Compound & Symmetry & Case & Functional & Remark & Result \\
\hline
TaTl$_3$Po$_4$ & I$\bar{4}$3m & - & HSE06 with spin-orbit coupling & - & theoretical energy band gap 0.89 eV \\
LiOsMoO$_6$ & P4$_2$nm & - & r2SCAN+U & - & theoretical energy band gap 0.56 eV \\
HfMoO4(TeO3) & P1 & - & r2SCAN+D4 & - & net magnetization 0.00 μ_B/atom \\
Pt$_8$Pb & I4/mmm & - & PBE & - & shear modulus 41 GPa; Young's modulus (Y) 115 GPa \\
LiVO$_2$ & Cm & spin-restricted & r2SCAN & - & theoretical minimum direct band gap 1.17 eV \\
CsAlTiO4 & F-43m & - & HSE06 & - & theoretical minimum direct band gap 6.05 eV; crystal density 3.28 g/cm³; energy relative to the most stable decomposition products -45 meV per atom \\
Ca3InGeI5 & P3m1 & - & optB86b-vdW & the crystal is unstable & decomposition energy for loss of solid I 0.75 eV per I atom \\
K2CrF6 & Fm-3m & - & PBE & - & cell volume per atom 16.5 Å³/atom \\
BaPtTeO$_6$ & P312 & - & PBE & - & cell volume per atom 15.9 Å³/atom \\
Ba$_2$CaGaTe$_4$I & Cmc2$_1$ & - & r2SCAN & - & crystal density 5.08 g/cm³; energy relative to the most stable decomposition products 30 meV per atom; E$_{coh}$ 3.73 eV/atom \\
PN2H & P212121 & - & PBEsol & - & formation energy from the elements -0.49 eV/atom \\
Rb$_3$WTe$_4$ & Cmcm & - & r2SCAN+rVV10 & - & net magnetization 0.12 μ_B/atom \\
Cl8O7 & P1 & - & r2SCAN+D4 & - & net magnetization 0.00 μ_B/atom \\
ordered Na$_{0.5}$Li$_{0.5}$BaF$_3$ & P2$_1$/c & compare: mixture & BEEF-vdW & relaxed again to a b axis 9% longer than its try's & energy of formation ΔE$_f$ at the BEEF-vdW level -3.582 eV/atom; σ(ΔE$_f$) over the BEEF-vdW ensemble 0.251 eV/atom; ensemble uncertainty of the reaction energy for formation from the competing phases 18 meV per atom; ensemble probability of stability against decomposition into its competing phases 3 % \\
LuCoTeO$_6$ & P312 & - & r2SCAN & - & net magnetization 0.00 μ_B/atom \\
half-Heusler LiCdAs & F$\bar{4}$3m & - & r2SCAN & - & shear modulus 34 GPa; Young's modulus (Y) 84 GPa \\